DFT results

| Crystal | Space group | Theory | Result |
|---|---|---|---|
| tetragonal Ca2BiAs | P4/mmm | r2SCAN+rVV10 | interband ε2 (0.5 eV) 4.2; interband ε2 (0.75 eV) 1.7; interband ε2 (1 eV) 2.0; interband ε2 (1.25 eV) 3.1; interband ε2 (1.5 eV) 1.4; interband ε2 (2 eV) 1.5 |
| MgCo6P4 | P-6m2 | r²SCAN | interband ε2 (0.5 eV) 32; interband ε2 (0.75 eV) 29; interband ε2 (1 eV) 32; interband ε2 (1.25 eV) 30; interband ε2 (1.5 eV) 23; interband ε2 (2 eV) 21 |
| orthorhombic Mg3Au2Ga | Immm | r²SCAN | interband ε2 (0.5 eV) 64; interband ε2 (0.75 eV) 39; interband ε2 (1 eV) 33; interband ε2 (1.25 eV) 31; interband ε2 (1.5 eV) 30; interband ε2 (2 eV) 18 |
| orthorhombic YPd3Ag2 | Cmmm | r²SCAN | interband ε2 (0.5 eV) 34; interband ε2 (0.75 eV) 28; interband ε2 (1 eV) 12; interband ε2 (1.25 eV) 17; interband ε2 (1.5 eV) 22; interband ε2 (2 eV) 15 |
| SrIr2Sb2 | P21/m | r²SCAN | interband ε2 (3 eV) 6.9; interband ε2 (5 eV) 7.7 |
| tetragonal Ti4Sn2C | I4/mmm | r²SCAN | interband ε2 (0.5 eV) 50; interband ε2 (0.75 eV) 42; interband ε2 (1 eV) 29; interband ε2 (1.25 eV) 20; interband ε2 (1.5 eV) 19; interband ε2 (2 eV) 17 |
| rhombohedral La2Pd15Ag2 | R-3m | r²SCAN | interband ε2 (3 eV) 13; interband ε2 (5 eV) 5.7 |
| tetragonal Zr3Rh2 | P4/mmm | r²SCAN | interband ε2 (3 eV) 13; interband ε2 (5 eV) 11 |
| hexagonal ScPtSi | P-6m2 | r²SCAN | interband ε2 (0.5 eV) 27; interband ε2 (0.75 eV) 17; interband ε2 (1 eV) 17; interband ε2 (1.25 eV) 18; interband ε2 (1.5 eV) 17; interband ε2 (2 eV) 11 |
| rhombohedral Sc2PtAl3 | R-3m | r²SCAN | interband ε2 (3 eV) 8.7; interband ε2 (5 eV) 13 |
| orthorhombic Ni3CuGe | Cmcm | r²SCAN | interband ε2 (0.5 eV) 69; interband ε2 (0.75 eV) 41; interband ε2 (1 eV) 30; interband ε2 (1.25 eV) 25; interband ε2 (1.5 eV) 21; interband ε2 (2 eV) 16 |
| Y3Mg3Ir2Ga | P-62m | r²SCAN | interband ε2 (3 eV) 14; interband ε2 (5 eV) 5.2 |